r2SCAN+rVV10 with HSE06 band edges gives Snᵢ in antiperovskite Sr₃SnO (growth conditions giving the lowest defect formation energy) (remark: further charges may be stable) a formation energy (E_F = E_g/2) of 3.17 eV.

DFT (r2SCAN) predicts that the (01-15) surface plane of Zn₃InGaO₆ in R3m (2 O termination above ZnGa and, on the other side, 2 O termination above 2 Zn) has a mean specific surface energy of 1.45 J m-2 and an azimuthally averaged mean surface stress (tensile > 0) of 1.4 N/m.